Computed values

ordered Hf0.5Zr0.5O2 (space group Pc, #7), pair made of nitrogen incorporated on the oxygen sublattice and strontium incorporated on the hafnium sublattice, polar orthorhombic phase, Hf and Zr in alternate (001) planes, charge -1, on the O site with 2 Hf at 2.12 to 2.24 Å and 2 Zr at 2.15 to 2.26 Å, atom: Sr with 7 O at 2.30 to 2.87 Å and 1 N at 2.53 Å, part of the defect by PBEsol ΔSCF on r²SCAN geometries (remark: such values missed their lab check, which had only other elements) → core-level Sr 3d binding-energy shift (relative to Sr on Hf's site at charge -2) 0.58 eV
baddeleyite (ZrO2), pair made of strontium incorporated on the zirconium sublattice and tantalum incorporated on the zirconium sublattice, charge -1, atom: Sr with 7 O at 2.29 to 2.47 Å, part of the defect by r²SCAN ΔSCF (remark: such values missed their lab check, which had only other elements) → core-level Sr 3d binding-energy shift (relative to Sr on Zr's site at charge -2) 0.27 eV, initial-state part of the Sr 3d shift (relative to Sr on Zr's site at charge -2) 0.27 eV, final-state (screening) part of the Sr 3d shift (relative to Sr on Zr's site at charge -2) 0.00 eV